Simulation summary

Calculations on the reaction Ru(C6H6)(chd) → Ru(C6H6)* + chd (Ru(C6H6)(chd) = (benzene)(1,3-cyclohexadiene)ruthenium) on NH₂/NH-terminated amorphous Si₃N₄ (4.3 NH₂/nm², 4.3 NH/nm²) (1.16 nm² supercell) with rev-vdW-DF2//r²SCAN+rVV10 (remark: r2SCAN+rVV10 missed its lab check on barriers; a lower path may exist; from a constrained structure, not a true saddle; its edge-sharing tetrahedra may be unusually reactive; one patch of a glass that a learned potential made; the slab has a lower form) yield an activation energy Ea referenced to the adsorbed state of 2.60 eV and a transition-state energy referenced to the reactants at infinite separation of 1.81 eV.

Calculations on the reaction Si-H* + SiHCl3 → Si-SiHCl2* + HCl on Si(110):H with one Si–H bond per top-layer atom (1.25 nm² supercell) with optB88-vdW//r²SCAN+rVV10 (remark: r2SCAN+rVV10 missed its lab check on barriers) yield an activation energy Ea referenced to the adsorbed state of 2.46 eV and a transition-state energy referenced to the reactants at infinite separation of 2.04 eV.

With rev-vdW-DF2//r²SCAN+rVV10, we obtain for the reaction SiMe(NMe2)3 → SiMe(NMe2)2* + NMe2* (SiMe(NMe2)3 = tris(dimethylamino)(methyl)silane) on bare W(110) (1.13 nm² cell) (remark: r2SCAN+rVV10 missed its lab check on barriers) an activation energy Ea referenced to the adsorbed state of 0.05 eV and a transition-state energy referenced to the reactants at infinite separation of -1.56 eV.

With optB88-vdW//r²SCAN+rVV10, we obtain for the reaction Mo(C6H6)2 → Mo(C6H6)* + C6H6 at a full inhibitor layer of (dimethylamino)trimethylsilane (bound by SiMe3(NMe2) + H* → SiC3H9* + C2H7N; 2.7 per nm²), less one molecule per cell, on a-Al₂O₃ with an OH site density of 7.2 sites/nm² (1.11 nm² supercell) (remark: not checked against measurements; from a constrained structure, not a true saddle; one patch of a glass that a learned potential made; the slab has a lower form; the true top may be higher) an activation energy Ea referenced to the adsorbed state of 1.45 eV.

Calculations on the etch step *Ti + *OH + HCl(g) → *Ti-Cl + H2O(g) (HCl turning OH into H2O) on TiN(111), with a full layer of O in the places of the next N, and H on one O in three (0.93 nm² surface cell) with r²SCAN+rVV10 (remark: not checked against measurements; a lower path may exist; a structure isn't fully relaxed; a surface atom is also pulled from its site) yield an activation energy Ea, referenced to the adsorbed state of 2.30 eV, an energy of the TS referenced to the separated reactants of 1.72 eV and a reverse reaction barrier with the products still adsorbed of 0.45 eV.

With RPBE//r²SCAN+rVV10, we obtain for the etch step (*Ge)3GeCl + H2O(g) → (*Ge)2GeCl(OH) + *GeH (H2O breaking the Ge-Ge back bond) on Ge(111):Cl (1 Cl per top Ge) (1.25 nm² surface cell) (remark: r2SCAN+rVV10 missed its lab check on barriers) a forward barrier from the adsorbed state of 2.79 eV, a ΔE‡ measured from the separated reactants of 2.83 eV, a reverse barrier of 1.08 eV and an overall Ea (max. rise from any state to a later state) of 2.83 eV.

Calculations on the reaction O-SiPh(OMe)2* + H2O → O-SiPh(OH)(OMe)* + MeOH (co-reactant's ligand exchange; following O-H* + SiPh(OMe)3 → O-SiPh(OMe)2* + MeOH; the grafted Si is bonded to one O of the surface) on α-cristobalite SiO₂(101) terminated by 4.9 non-geminal single silanol groups per nm² (1.63 nm² surface cell) with ωB97M-V//r²SCAN+rVV10 (remark: r2SCAN+rVV10 missed its lab check on barriers; a higher saddle may lie on the way) yield an Ea (relative to the adsorbed state) of 1.38 eV, an apparent barrier referenced to separated reactants of 0.63 eV and a reverse activation barrier measured from the adsorbed final state of 1.24 eV.

With rev-vdW-DF2//r²SCAN+rVV10, we obtain for the reaction GeH4(g) → GeH3* + H* (dissociative adsorption; GeH3 goes to the N atom and H to the Ga atom) at two bonded surface atoms (bare Ga and bare N) on clean GaN(10-10) (1.32 nm² cell) (remark: r2SCAN+rVV10 missed its lab check on barriers) an Ea (relative to the adsorbed state) of 0.45 eV, an apparent barrier referenced to separated reactants of 0.06 eV, a reverse barrier of 1.88 eV and an energetic span of the reaction path (largest rise from any state to a later one) of 0.45 eV.